First-principles data

Calculations on the (010) face of TiGeSi in Fdd2, no. 43 (10.8 Å film) with RPBE yield a calculated band gap of 0.00 eV. Calculations on a 2D sheet of Sb2Se2Te in R3m, no. 160 (2 layers) with LDA yield a calculated band gap of 0.32 eV. Calculations on rhombohedral Sb2Se3 with PBE+D3(BJ) yield a calculated band gap of 0.00 eV. Experimentally, Sb2Se3 (Pnma) has a band gap of 1.15 eV. With PBEsol, we obtain for the (11-20) surface of TaCu in R-3m (8.3 Å film) a calculated band gap of 0.00 eV. Calculations on HfSiTe4 in Cmc21, no. 36 with rev-vdW-DF2 yield a calculated band gap of 0.32 eV. Calculations on TiSn3S4Te3Se in Cm, no. 8 with r²SCAN yield a calculated band gap of 0.00 eV. Calculations on the (11-20) face of MgCdTe2 in R3m, no. 160 (7.0 Å film) with PBE yield a calculated band gap of 1.84 eV. Calculations on Cs2CdHgF6 in Fm-3m with r²SCAN yield a calculated band gap of 2.34 eV. Calculations on Ir2AlGa in P4/mmm, no. 123 with PBEsol yield a calculated band gap of 0.00 eV. With PBE, we obtain for In2AlN3 in Cmc21, no. 36 a calculated band gap of 0.88 eV. With r²SCAN, we obtain for TaVO5 in Pmn21, no. 31 a calculated band gap of 2.03 eV. Calculations on Ca2NBr in R-3m, no. 166 with HSE06@PBE yield a calculated band gap of 3.75 eV.